Calculated properties

Q: What does DFT-PBE give for Fe4Co2PtNi (space group C2/m) (-2% biaxial strain in the (001) plane)?
A: The density of states within about 0.2 eV of the Fermi level is 0.870 states/eV per atom, the spin polarisation near the Fermi level is -55.01 %, the largest spin moment on one atom is 2.630 μB, the energy relative to the unstrained cell is 13.62 meV/atom and the mean in-plane stress, positive in tension is -9.196 GPa.

Task: estimate the PET-OMat-S (machine-learned potential) result for PdNiGeSi (space group Pmn21, #31) (+1% biaxial strain in the (100) plane).
Answer: energy relative to the unstrained cell 0.886 meV/atom and mean in-plane stress, positive in tension 1.000 GPa

Q: What does DFT-PBEsol give for CsK (space group Pm-3m) (-1% biaxial strain in the (001) plane)?
A: The volume is 89 Å³/atom.

Task: estimate the PET-OMat-S (machine-learned potential) result for HgBeS2 (space group P3m1).
Answer: formation energy -0.4 eV/atom

Task: estimate the DFT (LDA) result for Ga4TeSe3 (space group P3m1) (+2.25% uniaxial strain along [11-20]).
Answer: volume 25 Å³/atom

Task: estimate the DFT-PBE result for HfSiC2 (space group R3m, #160) (+1.5% uniaxial strain along [1-100]).
Answer: static dielectric constant 17

Q: What does MACE-MPA-0 (machine-learned potential) give for Ga3Al2NAs4 (space group R3m)?
A: The shear modulus (Hill average) is 21.52 GPa, the Young's modulus (Hill average) is 58.76 GPa, the elastic constant C11 is 95.40 GPa, the elastic constant C12 is 70.02 GPa, the elastic constant C13 is 45.05 GPa and the elastic constant C33 is 144.7 GPa.

Task: estimate the DFT-r2SCAN result for HfTiO4 (space group Pc, #7) (-1.5% uniaxial strain along [001]).
Answer: energy relative to the unstrained cell 2.660 meV/atom and uniaxial stress, positive in tension -5.045 GPa